DFT results

1. TiV3 in Cmcm, (001) surface, 6.3 Å film: HSE06 work function 4.8 eV